Ge-IV; DFT-PBEsol; lattice parameter along the a axis 6.948 Å; density 5.753 g/cm³; average nearest-neighbor distance 2.456 Å; smallest separation between two non-hydrogen atoms 2.456 Å; vs observed: a = 6.932 Å (BC8, 298 K, metastable, recovered from high pressure, powder X-ray diffraction), density = 5846 kg/m³ (δ, cubic, metastable, decompressed from high pressure)
indium gallium selenide (InGaSe2) (R3m); DFT-PBE; hole effective mass mh* harmonically averaged over directions 0.125 m₀
cadmium zinc telluride (CdZn2Te3) (P3m1), Au substituting for Zn (site 1 of 2), 1 in 8; DFT-PBE; substitution energy E_sub 1.23 eV
HfCd (P4/nmm); DFT-PBEsol; atomic volume 20.7 Å^3/atom
Ge3C (P3m1), neutral Ge vacancy (site 2 of 6), 32-atom cell; DFT (LDA); density of states within about 0.4 eV of the Fermi energy 0.191 states/eV per atom
silver sodium oxide (Ag3Na5O4) (I4/mmm), neutral Na vacancy (10-fold site), 24-atom cell; DFT-PBE; average nearest-neighbor outward relaxation at the defect site 0.050 Å; largest host-atom relaxation distance 0.111 Å
Pb4HfNbTi2O12 (Amm2); LDA+U (remark: doubtful: it includes the strain energy of another functional's geometry); ΔE_mix vs. Pmm2 Pb2HfTiO6 and Pmm2 Pb2NbTiO6 10.85 meV/atom
RuPt2 (Immm), neutral Ru vacancy, 27-atom cell, Pt-rich; PET-OMat-S (machine-learned potential); ΔEf 0.90 eV
scandium ruthenium carbide (Sc3RuC4) (Immm), (100) facet, 8.2 Å film; DFT-PBEsol; surface formation energy 2.31 J m-2
Ge2Sb4SeTe7 (Cm); DFT (r2SCAN) (remark: doubtful: the gap is so narrow that the bands may be inverted); hole effective mass mh* harmonically averaged over directions 0.119 m₀
aluminum indium phosphide (Al3InP4) (P-43m); GFN1-xTB (tight binding); bulk elastic modulus 69 GPa
LaYGa2O6 (R32); DFT (LDA); calculated E_gap 3.89 eV